MnFe2Si [Fm-3m], +3% biaxial strain in the (001) plane; GGA-PBEsol; magnetic moment 0.8 μB per atom; vs lab value: unstrained MnFe2Si (L2_1, Fm-3m): saturation moment per atom 0.583 μB
tetragonal MnFePd2 [I4/mmm], using the TiFePd2 cell parameters; r2SCAN-L; magnetic moment 1.9 μB per atom